Compound & Symmetry & System & Theory & Remark & Result \\
\hline
titanium vanadium nitride Ti$_{2}$VN$_{3}$ & P2$_{1}$/m, monoclinic & - & PET-OMAD-S (machine-learned potential) & - & incompressibility 271 GPa \\
hafnium zirconium carbide HfZrC & P3m1, trigonal & (11$\bar{2}$0)-oriented surface, 8.2-Å-thick slab & v2-sregTM & - & N(E) within ~0.2 eV of E$_{F}$ 0.890 states/eV per atom \\
Ta-Nb-Mo compound TaNb$_{2}$Mo$_{5}$ & I4/mmm, tetragonal & Hf$_\text{Nb}$, 1 out of 8 & DFT (r2SCAN) & - & lattice parameter a 4.534 angstrom; lattice parameter c 12.83 angstrom; average nearest-neighbor distance at the 8-coordinate dopant site 2.814 angstrom; relative change in mean atomic volume 0.450 % \\
La-Pd-Cu compound La$_{2}$Pd$_{2}$Cu & Immm, orthorhombic & - & PET-OMat-S (machine-learned potential) & - & arithmetic mean of the Voigt and Reuss shear moduli 16.46 GPa; VRH Young's modulus 45.93 GPa; Poisson's ratio (Hill) 0.395; isotropic aggregate V$_{P}$ 3.411 km s⁻¹; transverse wave speed c$_{T}$ in a polycrystalline solid 1.420 km s⁻¹; Θ$_{D}$ (elastic) 169.3 K \\
Ag1 B2 Ba2 O6 & C2/m, monoclinic & - & DFT (r2SCAN) & - & N(E) within ~0.4 eV of E$_{F}$ 0.113 states/eV per atom \\
NbPd2Al3 & P4/mmm & (101) surface, 5.6 Å film & hybrid DFT (HSE06) & doubtful: it includes the strain energy of another functional's geometry & surface energy 1.84 J/m2 \\
ZnMn2SnO6 & R3 & N substituting for O (3-fold site), 1 in 24 & DFT (r2SCAN) & - & theoretical width of the largest electronic gap close to E$_{F}$ 0.300 eV; theoretical gap between the highest occupied and lowest unoccupied levels 0.000 eV \\
copper aluminum silicide Cu$_{5}$Al$_{2}$Si & I4/mmm, tetragonal & (100)-oriented surface, 9.4-Å-thick slab & hybrid DFT (HSE06) & doubtful: it includes the strain energy of another functional's geometry & surface energy 1.29 J/m2 \\
In-Ga compound In$_{8}$Ga & I4/mmm, tetragonal & - & DFT-LDA & doubtful: it includes the strain energy of another functional's geometry & formation energy from the elements 0.02 eV per atom \\
Mg-Pd-Sn compound Mg$_{2}$Pd$_{3}$Sn & P$\bar{3}$m1, trigonal & - & PET-OMat-S (machine-learned potential) & - & formation energy from the elements -0.69 eV per atom \\
LiIO3 & P63 & (10-10) surface, 4.7 Å film & HSE06@PBE & - & theoretical smallest direct gap 6.164 eV \\
Ba1 Ge1 P1 Rh2 & - & (100) surface slab, ≈8 Å thick, Rh → Co substitution at the outermost Rh sites & HISS & - & N(E) within ~0.2 eV of E$_{F}$ 0.227 states/eV per atom \\
ordered Rb$_{2}$S$_{0.5}$Se$_{0.5}$ & R$\bar{3}$m, rhombohedral & Sr$_\text{Rb}$ (10-fold site), 1 out of 16 & hybrid DFT (HSE06) & - & net μ$_{spin}$ per cell 1 Bohr magnetons; largest single-site spin moment (m$_{max}$) 0.072 Bohr magnetons \\
As1 P2 Sr1 & P$\bar{1}$, triclinic & - & DFT (r2SCAN) & - & formation energy from the elements -0.74 eV per atom \\
W-Pt compound WPt$_{4}$ & I4/m, tetragonal & (110)-oriented surface, 8.8-Å-thick slab & MGGAC & - & N(E) within ~0.2 eV of E$_{F}$ 0.784 states/eV per atom \\
BaPt2In & P63/mmc & (11-20) surface, 11.6 Å film & MACE-MPA-0 (machine-learned potential) & - & surface energy 0.76 J/m2 \\